Calculated properties

LiHg2InS4 (space group Pmn21) / DFT (PBEsol) / lowest optical phonon at the zone centre (negative if imaginary) 24.19 cm⁻¹